Computed values

We ran r²SCAN on Er4P3I (space group P63/mmc) and found that its bulk modulus B is 74 GPa. When ordered HgTe0.75Se0.25 (space group P-43m) is calculated with r²SCAN, the magnetization M is 0.00 μB/atom.